First-principles data

NbMoSi2C4 (P3m1), antimony on the silicon site (Sb(Si)) (site 1 of 2), 1 out of 8 by DFT (LDA) (remark: doubtful: it includes the strain energy of another functional's geometry) -> substitution energy 2.81 eV
CaZrIr2 (P4/mmm), (110) surface plane, film 9.1 angstroms in thickness by DFT-r2SCAN -> mean distance to the nearest neighbour 2.785 Å, distance between the film's outermost nuclei 7.605 Å, shortest distance between two atoms 2.645 Å
Ba2Ag6As5 (I4/mmm), (101) surface, 13.4 Å film by DFT-PBEsol -> mean distance to the nearest neighbour 2.706 Å, distance between the film's outermost nuclei 13.03 Å, shortest distance between two atoms 2.472 Å
Sr2MgPt4Ga3 (P-4m2) by DFT-HSE06 -> density of states within about 0.4 eV of the Fermi level 0.366 states/eV per atom